With WC, we obtain for Ir3PtSn8 in Pm-3m (remark: doubtful: it includes the strain energy of another functional's geometry) an energy of mixing ΔE_mix (reference states: PtSn2 and IrSn2, both in space group Fm-3m) of -18.67 meV/atom.